Simulation summary

With r2SCAN meta-GGA, we obtain for a neutral vacant S site (Va_{S}) (3-fold site) in Sr2SnS4 (Ama2, orthorhombic) (vs. pure elements, 28 atoms/cell) an energy of formation of 1.74 eV.

Calculations on a neutral vacant Se site (Va_{Se}) (site 2 of 5) in TeSe5 (P1, triclinic) (supercell size: 30 atoms, chemical potential limit: Te-rich) with PBE+D3 yield an energy of formation of 1.11 eV.